DFT results

Task: estimate the r²SCAN+D3(BJ)-ATM result for the (1 1 0) face of TiWGe2Si2 [F222] (4.1 Å thick film).
Answer: electronic density of states near the Fermi level (within about 0.2 eV) 0.461 states/eV per atom

Task: estimate the r2SCAN result for an isolated sheet of Sn6MgZnO8 (remark: doubtful: it includes the strain energy of another functional's geometry).
Answer: mixing energy relative to isostructural Sn3ZnO4 and Sn3MgO4 sheets 0.603 meV/atom